Computed values

| compound | symmetry | system | functional | remark | result |
|---|---|---|---|---|---|
| intermetallic MoIr$_{5}$Al$_{4}$ | P4/mmm | - | OFR2 | doubtful | N(E) within ~0.4 eV of E$_{F}$ 0.293 states/eV per atom |
| intermetallic Au$_{4}$Hf$_{2}$ZrSn$_{4}$ | I$\bar{4}$2m | neutral missing Sn atom (site 2 of 2), 33-site supercell, all Δμ = 0 relative to the elemental phases | r2SCAN+rVV10 | - | formation energy E$_{f}$ 3.55 eV |
| LaSbO$_{4}$ | C2/c | - | DFT (PBEsol) | - | minimum optical phonon frequency ω$_{min}$ at the Γ point (imaginary modes negative) 97.58 cm^-1 |
| ordered Cd$_{0.2}$Zn$_{0.8}$O | I$\bar{4}$m2 | substitutional Cu impurity at the Cd site, on 1 of 5 sublattice sites | HSE06 hybrid DFT | doubtful: it includes the strain energy of another functional's geometry | ΔE$_{sub}$ 1.12 eV |